Q: What does r2SCAN give for GaAs (+0.75% shear strain between [110] and [001])?
A: The mean distance to the nearest neighbour is 2.450 Å, the shortest distance from As to its first shell of neighbours is 2.450 Å and the longest distance from As to its first shell of neighbours is 2.458 Å.